Computed values

| Formula | Theory | Remark | Result | measured |
|---|---|---|---|---|
| ZnGeN₂ (100) on top of AlInN₂ (010) [wurtzite (10-10)] | r²SCAN+rVV10 | - | work of separation per unit area 3.60 J/m2; minimum interfacial distance 1.91 angstrom; dipole-induced potential shift at the interface 0.682 eV | - |
| ScB₁₂ (100) on top of AlN (11-20) | r²SCAN+rVV10 | this method failed a lab check: work of separation | work of separation per unit area 3.34 J/m2 | - |
| Au (110)/cubic CdS (110) interface | r²SCAN+rVV10 with HSE06 band edges | this method failed a lab check: a barrier's change between two metals on one substrate | electron Schottky barrier 0.628 eV; hole Schottky barrier 1.48 eV | Au on CdS: Schottky barrier for electrons = 0.78 eV (300 K, n-type; average where reported values spread) |
| Fm-3m SrO(100) on R-3 SbI3(10-11) | r²SCAN+rVV10 | - | work of separation per unit area 0.277 J/m2; minimum interfacial distance 2.93 angstrom; dipole-induced potential shift at the interface -0.749 eV | - |